DFT results

Crystal, Symmetry, Case, Functional, Remark, Result
beta-gallium oxide, -, "interstitial N atom, total magnetic moment 2 μB for q = +1 and 1 μB for q = 0, metastable configuration at q = +1", DFT-r2SCAN, such energies were too low in their lab check, "E_em for electron capture at q = +1 (vertical, if radiative) 0.34 eV; vertical defect-to-conduction-band transition energy, initial charge 0 2.81 eV"
monoclinic HfO2, P21/c, "interstitial Ta, net spin 1 μB at charge +2 and 0 μB at charge +1", HISS, the host also self-traps holes; such values missed their lab check, vertical emission energy for radiative capture of a hole by the defect in charge state +1 4.07 eV; Franck-Condon photoionization energy for hole release from charge +2 5.66 eV